Calculated properties

SrSbAsO6(11-20) surface in P312, d_slab = 7.7 Å by PBEsol → calculated band gap E_g 2.2 eV
CaPb in P4/mmm, (110) surface, 5.0 Å film by HSE06 → calculated band gap E_g 0.0 eV
AgAlSSe in Cc by r2SCAN → calculated band gap E_g 2.1 eV
MgCdSe2 in Cm by r2SCAN → calculated band gap E_g 2.0 eV
BaMg2Zn2Ge2(11-20) surface in R-3m, d_slab = 4.5 Å by HISS → calculated band gap E_g 0.6 eV
Hf3Ir3GaGe2 in P-62m by HSE06 → calculated band gap E_g 0.0 eV
AgBiF4 in P4/mmm by LDA → calculated band gap E_g 1.7 eV
Ba8AuIn2(001) surface in C2/m, d_slab = 15.1 Å by r2SCAN → calculated band gap E_g 0.0 eV
Cs4KH5, (11-20)-cut slab, film thickness ~9 Å, plane indexed on the ordered lattice, Rb replacing the outermost Cs atoms by HSEsol → calculated band gap E_g 3.1 eV
PbBiO2F(100) surface in P21/m, d_slab = 12.3 Å by rVV10 → calculated band gap E_g 2.5 eV
Ni3PtSi4 in Pm by PBEsol → calculated band gap E_g 0.0 eV
YRuSn3 in I4mm, (100) surface, 4.7 Å film by HSE06 → calculated band gap E_g 0.0 eV
In3Al2GaP6 in Cm by GW (G0W0 from HSE06) → calculated band gap E_g 2.1 eV
Y3Sc2SiTe5 in C2/m by r²SCAN+SOC → calculated band gap E_g 0.0 eV
Pb3Hg3SeTe2S3 in Cm by MN12-SX → calculated band gap E_g 1.2 eV
La2ScZn in P4mm by PBEsol → calculated band gap E_g 0.0 eV